At the r²SCAN+rVV10 level, an isolated Ag atom adsorbed on the basal plane of single-layer 1T-ZrS2 (remark: may depend on the cell and k-mesh) shows a distance to the nearest S atom (at the easiest hop's saddle) of 2.43 Å, a height above the clean surface's outermost atom (at the easiest hop's saddle) of 1.48 Å, a Bader charge (at the easiest hop's saddle) of 0.54 e and a magnitude of its Hirshfeld spin moment (at the easiest hop's saddle) of 0.00 μB.

At the r²SCAN+rVV10 level, a single adatom of Au on a one-layer-thick WS2 sheet shows a distance to the nearest S atom (at the easiest hop's saddle) of 2.66 Å, a height above the clean surface's outermost atom (at the easiest hop's saddle) of 2.07 Å, a Bader charge (at the easiest hop's saddle) of -0.01 e and a magnitude of its Hirshfeld spin moment (at the easiest hop's saddle) of 0.61 μB.

At the r²SCAN+rVV10 level, an isolated B atom adsorbed on the basal plane of single-layer 1T-HfS2 (remark: may depend on the cell and k-mesh) shows a distance to the nearest S atom (at its lowest site) of 1.91 Å, a height above the clean surface's outermost atom (at its lowest site) of -0.12 Å, a Bader charge (at its lowest site) of 0.86 e and a magnitude of its Hirshfeld spin moment (at its lowest site) of 0.00 μB.